Computed values

With rev-vdW-DF2, we obtain for ordered AgGaSe0.75S1.25 in P1 (remark: doubtful: it includes the strain energy of another functional's geometry) an enthalpy of mixing ΔH_mix from the Pna21 end members AgGaS2 and AgGaSe2 of 5.251 meV per atom. Calculations on AgGaSeS in Pc with r2SCANh (remark: doubtful: it includes the strain energy of another functional's geometry) yield an enthalpy of mixing ΔH_mix from the Pna21 end members AgGaS2 and AgGaSe2 of 4.255 meV per atom.